According to rev-vdW-DF2, the transition state for inward diffusion of Cl at RuAl(110) with mixed Al/Ru termination (1.3 Cl atoms/nm², between the most stable surface site and the most stable site 2.15–4.3 Å below the surface) (remark: the saddle leads to a state with a displaced host atom) has a height of Cl above the clean surface's top atoms of -1.18 Å, a distance from Cl to the nearest Al of 2.27 Å, a distance from Cl to the nearest Ru of 2.32 Å and a Bader charge of Cl of -0.88 e.